First-principles data

compound, symmetry, theory, result
Bi3SbBrCl3, C2/m, r²SCAN+rVV10, electron effective mass 0.27 electron masses
ZnGa2As3H3Se, Cmc21, r2SCAN, calculated least direct gap 1.59 eV